Computed values

The reaction O-H* + MoCl5 → O-MoCl4* + HCl at a full inhibitor layer of bis(dimethylamino)dimethylsilane (bound by SiMe2(NMe2)2 + H* → SiC4H12N* + C2H7N; 2.3 per nm²), less one molecule per cell, on hydroxylated monoclinic ZrO2(-111), with 4.5 bridging OH per nm² (1.33 nm² cell, gas at 10 Pa) was studied in transition-state theory on optB88-vdW//r2SCAN+rVV10 (remark: not checked against measurements; with estimated vibrations), where its Arrhenius parameter Ea for the rate constant from the adsorbed state at 400 °C equals 1.57 eV, its log k (base 10, k in s⁻¹) for the surface reaction from the adsorbed state at 400 °C equals 1.9, its log10(k_−1/s⁻¹) for the reverse step at 400 °C equals 4.2 and its log10 of the probability of reaction per gas-surface collision at 400 °C equals 0.0.
the surface reaction SiI2* → SiI* + I* on the Ni-terminated δ-Ni2Si(100) surface (axes b < a < c) was studied in harmonic transition-state theory on rev-vdW-DF2 (remark: this method missed its lab check on barriers; the saddle has no imaginary mode on a rigid slab), where its log10 of the reactive sticking coefficient at 300 °C equals 0.0.
Within DFT-r2SCAN, polar Pca2₁ HfO2 containing Ca on 6.25% of cation sites together with compensating O-site vacancies on 3.12% of O sites (single-domain (111) epitaxial film at -2% in-plane biaxial strain, single Hf30Ca2O62 SQS, 1 ∥ long axis, 3 ∥ polarization defined relative to the fluorite phase) (remark: not checked against measurements) is found to have a stress-form piezoelectric constant (e33) of -1.39 C/m², a stress-form piezoelectric constant (e31) of -1.01 C/m², a stress-form piezoelectric constant (e32) of -1.54 C/m², a stress-form piezoelectric constant (e15) of -0.22 C/m² and a stress-form piezoelectric constant (e24) of 0.56 C/m².
Within transition-state theory on HSE06-D3(BJ)//r2SCAN+rVV10, the reaction O-[C4H12NSi]* + Ru(EtCp)2 → O-Ru(EtCp)* + [C4H12NSi]EtCp (Ru(EtCp)2 = bis(ethylcyclopentadienyl)ruthenium) at a full inhibitor layer of bis(dimethylamino)dimethylsilane (bound by SiMe2(NMe2)2 + H* → SiC4H12N* + C2H7N; 2.0 per nm²) on β-Si3N4(0001) with surface group densities of 6.0 nm⁻² (OH) and 6.0 nm⁻² (NH) (1.50 nm² surface unit cell, gas-phase pressure of 10 Pa) (remark: not checked against measurements; from a constrained structure, not a true saddle; the final products' energy is unknown; the slab has a lower form; with estimated vibrations) is found to have a log10 of the net rate per site in s⁻¹ at 150 °C, ignoring competing reactions of -99.1, a log10 of the net rate per site in s⁻¹ at 250 °C, ignoring competing reactions of -80.4 and a log10 of the net rate per site in s⁻¹ at 350 °C, ignoring competing reactions of -67.7.
the gas-phase reaction Ag(OMe) → Ag + OMe was studied in PBE0-D3(BJ) (remark: not checked against measurements), where its bond dissociation enthalpy at 298 K equals 150.8 kJ mol⁻¹ and its ΔrS(298 K, 1 bar) equals 112 J/(mol K).
B on Si's site next to P on Si's site in alpha-quartz SiO2 in P3221 (charge -1, spin 1/2, about C1 symmetry, nucleus: O with 1 B at 1.46 Å and 1 Si at 1.59 Å, 3.82 Å from the atom with the most spin) was studied in r2SCAN on HSE06 geometries (remark: this charge is never the stable one), where its electric quadrupole interaction constant eQV_zz/h of O-17 equals -5.63 MHz and its local spin population from Voronoi analysis equals 0.014 electrons.
the gas-phase reaction AsMe2(tBu) → AsMe2 + tBu was studied in PBE0-D3(BJ), where its bond dissociation enthalpy at 298 K equals 226.4 kJ mol⁻¹ and its ΔrS(298 K, 1 bar) equals 202 J/(mol K).
Mn on the Si site in 4H-SiC (4H polytype, charge -2, spin 5/2, on the hexagonal site of Si, about C3v symmetry, nucleus: Mn with 4 C at 2.06 to 2.07 Å, part of the defect and with the most spin) was studied in DD-PBE0 on HSE06 geometries (remark: not checked against measurements), where its CQ(⁵⁵Mn) equals 2.88 MHz.
the gas-phase abstraction Cu(iPr-amd) + CH3 → Cu(CH3CH(CH2)NC(CH3)NCH(CH3)CH3) + CH4 (iPr-amd: N,N'-diisopropylacetamidinate) was studied in r2SCAN-D4//ωB97X-D3(BJ) (remark: the same calculation in ωB97M-V missed its lab check on transition metals' reaction enthalpies), where its 298 K reaction enthalpy equals -76.3 kJ mol⁻¹.
Within DFT-r2SCAN, the Hf vacancy in monoclinic HfO2 (total magnetic moment 0 μB for q = -2 and 1 μB for q = -3, metastable configuration at q = -2) (remark: one charge is never the lowest (negative U); one vibration describes it poorly; the host also self-traps holes; from an extrapolated curve; such barriers missed their lab check, and real ones can be far lower) is found to have a classical hole capture barrier at charge -3 from the configuration coordinate diagram of 0.37 eV and an Eb (Marcus), hole capture, q = -3 of 0.51 eV.
AlCl3 adsorbed on the Al/Ir-terminated IrAl(110) surface was studied in r2SCAN+rVV10//rev-vdW-DF2 (remark: the same calculation in rev-vdW-DF2 missed its lab check on binding energies), where its harmonic-oscillator adsorption free energy at 10 Pa, 200 °C equals -1.02 eV, its harmonic-oscillator adsorption free energy at 10 Pa, 300 °C equals -0.77 eV and its harmonic-oscillator adsorption free energy at 10 Pa, 400 °C equals -0.52 eV.
A surface Al atom (bonded to 4 O, and to F of the adsorbate; 3.0 Å below the adsorbate-free surface's top heavy atom) beside reacted HF (split into F (on Al) and H (on O)) on amorphous Al2O3 with a surface fluorine density of 7.2 nm⁻² (coverage = 0.90/nm2) was studied in PBEsol ΔSCF on r2SCAN+rVV10 geometries (remark: its lab check passed, but had no case like this; one small patch, and a learned potential made the glass; the surface is metastable, as it has a lower form; its calibration, in a metal, may not carry over; other products may be lower), where its Al 2p3/2 binding energy (referenced to the vacuum level of the adsorbate-free surface, calibrated to one measured line) equals 81.59 eV.
SiH* → H* + Si* on Ni(111) was studied in optB88-vdW//rev-vdW-DF2 (remark: not checked against measurements), where its reaction energy at infinite separation of the adsorbed species equals -0.14 eV.
initially bare wurtzite-structure ZnO(10-10) in which each of 3.0 O per nm² has been replaced by 2 Cl (1.34 nm² supercell) was studied in r2SCAN+rVV10 (remark: a rebuilt layer, which a real surface needn't reach; from a provisional projection), where its average Cl–Zn ICOHP of added Cl bonded to 2 Zn equals -1.79 eV and its mean Cl-Zn bond order (ICOBI) for added Cl bonded to 2 Zn equals 0.26.
Within DD-RSH-CAM, Na on the As site in monoclinic As2Te3 (4i site, CN = 3 (Te), mean d = 2.66 Å) (remark: a lower state may be missing; a further charge may be stable; this method missed its lab check) is found to have a highest thermodynamically stable charge state of 0.00 e and a lowest stable defect charge state of -2 e.
the gas-phase reaction ZnMe(CH2tBu) → ZnMe + CH2tBu was studied in r2SCAN-D4//PBE0-D3(BJ) (remark: the same calculation in ωB97M-V missed its lab check), where its bond dissociation enthalpy at 298 K equals 272.0 kJ mol⁻¹.
Within PBEsol on r2SCAN geometries, vacancy-assisted Cu migration in IrO2 in No. 136 (substitutional on the Ir site, paired with V_Ir) (remark: the same calculation in r2SCAN missed its lab check; a structure wasn't relaxed in its final electronic state) is found to have a diffusion activation energy at constant vacancy concentration of 4.47 eV.
gaseous AlCl2(NSi2H6) (name: dichloro(disilylamido)aluminium) was studied in ωB97X-D3(BJ), where its Hirshfeld charge q(Al) equals 0.59 e, its Hirshfeld charge per Cl atom equals -0.17 e and its Hirshfeld charge on the disilylamido ligand equals -0.23 e.
RuOF* → RuO* + F* on Ru(0001) precovered with 23.6 B/nm² (supercell area of 1.02 nm²) was studied in RPBE//rev-vdW-DF2 (remark: a pose with a barely broken bond is lower; an adsorbed state may be short-lived; the layer has a lower arrangement that the search missed; the surface itself rearranges; the search may have missed a lower arrangement of the layer; only an estimate, as no saddle converged), where its activation energy from the adsorbed reactant equals 0.06 eV.
An ordered monolayer of the amine C18H39N (R-NH2 → RNH2*, R = octadecyl) on bare TiN(100) (3.74 molecules per nm², 1 per cell) was studied in rev-vdW-DF2, where its N_gauche in the tails equals 0 per cell, its average number of molecule–surface bonds equals 1 per molecule and its N(molecule)–Ti(surface) bond length equals 2.34 Å.
A15 Mo3Al was studied in r2SCAN+SOC (remark: not checked against measurements), where its total Fermi surface area, summed over both spins equals 21.1 Å⁻², its mean Fermi velocity vF equals 5.16 ×10⁵ m/s and its density of states at the Fermi level equals 0.419 states/(eV atom).
Within r2SCAN+rVV10, a C atom (in C5HF6O2; bonded to H and 2 C) of reacted hexafluoroacetylacetone (enol) (split into C5HF6O2 (on Mo) and H (on O)) on half-monolayer (2×1) phase of O in triply coordinated sites on Mo(110) (coverage = 0.89/nm2) (remark: other products may be lower) is found to have a d(C–H) of 1.08 Å, a r(C-C) of 1.38 Å and a perpendicular height above the outermost heavy atom of the adsorbate-free substrate of 2.4 Å.
the aqueous species Au(S2O3)2³⁻ (linear, singlet, ligand bound by 2 S; ligand, in any protonation state: thiosulfate) was studied in B3LYP-D4/C-PCM with 12 explicit outer waters, where its Au–S(ligand) distance (mean) equals 2.334 Å, its number of H-bonds donated by the solute to the outer waters equals 0.00 and its count of accepted hydrogen bonds from outer-sphere water equals 12.
Ru at the coincidence-site-lattice interface Cu(111)/bcc Ta(110) (interfacial solute density of one atom per 0.78 nm², 14:10 surface cells in coincidence at 10.2°, tantalum layer strained by 3.1% and -2.7%) was studied in DFT-r2SCAN (remark: not checked against measurements; an idealized interface, with no sites tried inside the Ta; the conductor would break within itself first), where its impurity segregation energy at the cleaved Ta surface with respect to a substitutional site in the Cu bulk (negative values favour segregation) equals -1.26 eV.
Within r2SCAN+rVV10, F in place of O at the 180° domain wall on (010) in polar orthorhombic (Pca21) HfO2 (with the tetragonal pattern reversed and the polar layers in register, which is locally Pbca, charge +1, defect at (0.25, 0.25, 0.25) of the non-polar parent's cell, 4-fold O site, one defect per 53 Å² of wall, wall moving with oxygen crossing the cation plane) (remark: not checked against measurements) is found to have a DW migration barrier, defect-free, same wall area of 0.826 eV.
the aqueous half-reaction [Te(OH)6] + 2 e⁻ ⇌ [TeO2(OH)2]²⁻ + 2 H2O was studied in r2SCAN-D4/SMD//B3LYP-D4 with no outer waters and a literature proton hydration energy (remark: the same calculation in ωB97M-V/SMD missed its lab check; the method's mean absolute error on like measurements is 0.26 V), where its E°_red (vs. SHE) equals 0.03 V.
Within B2GP-PLYP-D3(BJ)//ωB97X-D3(BJ), the dissociative attachment process e + VI3 → I⁻ + VI2 in the gas phase (remark: not checked against measurements; an electronic state is unsure) is found to have an Eth (thermochemical, 0 K) of -0.79 eV.
Within r2SCAN+rVV10, CO adsorbed on Si(110)-(1×1)-H with monolayer H termination of the top Si atoms (0.80 intact molecules per nm²) is found to have a net QTAIM charge of the adsorbate of -0.01 e and an adsorption-induced vacuum level shift of -0.02 eV.
a 3-layer stack of H-MoTe2 in AbA CaC AcA stacking (stacking notation starts at the bottom, capitals mark anions) was studied in rev-vdW-DF2 with spin-orbit coupling (remark: not checked against measurements), where its contribution of layer 2 from the bottom to the conduction band minimum equals 51 % and its contribution of layer 3 from the bottom to the conduction band minimum equals 32 %.
rutile TiO2 ((110) film at +3% biaxial strain, space group Ima2, the ideal rutile cell's axes a ≤ b, single domain at 0 K and fixed strain) was studied in DFT (LDA) (remark: the same calculation in r2SCAN+rVV10 missed its lab check; the cell is polar, so this may be a frozen ferroelectric's response; undoped rutile TiO2 comes out much too soft), where its through-thickness large-signal dielectric constant κ for a ±1 MV/cm field swing equals 87.0, its field-induced polarization perpendicular to the film at 1 MV/cm equals 7.61 μC cm⁻² and its capacitive energy density at 1 MV/cm (E ⊥ film plane) equals 3.78 J/cm³.
Within r2SCAN+rVV10, SrTiO3 perovskite ((111) epilayer with 0% biaxial strain, sp. gr. R3c) (remark: not checked against measurements; its symmetry isn't settled) is found to have an elastic strain energy relative to the stress-free state of 0.1 meV per formula unit and a mean in-plane stress (positive for tension) of -0.1 GPa.
Within ωB97M-V/SMD//B3LYP-D4 with no outer waters, [Fe(NH2OH)(H2O)5]²⁺ + NH2OH ⇌ [Fe(NH2OH)2(H2O)4]²⁺ + H2O in water (ligand, in any protonation state: hydroxylamine) (remark: this method missed its lab check; the method's mean absolute error on like measurements is 8.1 log units) is found to have a log10 of the association constant at 25 °C of 0.1 and a ΔrG° at 25 °C of -0.8 kJ mol⁻¹.